Simulation summary

| Crystal | Symmetry | System | Functional | Remark | Result | experiment |
|---|---|---|---|---|---|---|
| cobalt (Co) | Fm3̄m, #225 | (301) facet, stepped surface with (100) terraces, unreconstructed | r2SCAN+rVV10 on rescaled PBEsol geometries | not checked against measurements | work function 4.34 eV | Co (fcc, Fm-3m): work function = 5 eV |
| Cu | Fm-3m | cleavage through a sheet of S on Cu sites in the (100) plane, 3.92 S per nm² or 1 per 4 primitive cells of the plane, neutral cell, cut between atomic planes 1.79 Å apart, with S on the relaxed surface after cleaving | r2SCAN | - | work function (of the face with S) 4.44 eV | - |
| molybdenum (Mo) | Im3̄m, #229 | brittle cleavage on a (100) plane containing an interstitial boron layer, boron sheet concentration 2.52/nm², equivalent to 1 in every 4 primitive planar cells, neutral supercell, split at an interlayer distance of 1.58 Å and then relaxed, B on the exposed face | r2SCAN | r2SCAN probably overstates the clean faces' magnetism | work function (of the face with B) 4.35 eV | - |